DFT results

* BaCaCuO3 (space group C2/m), (100) surface, 6.2 Å film: HSE06 (remark: doubtful: it includes the strain energy of another functional's geometry) surface energy per unit area 0.5 J m-2